Simulation summary

formula	space group	functional	computed bandgap energy [eV]
PdSeO4	C2/c	HSE06	3.26
IrNiNp	Imma	r2SCAN	0.00
Ga4GeSb2Se	I-4	r2SCAN	0.46
Mg2CdZn2S5	Cm	r2SCAN+rVV10	2.97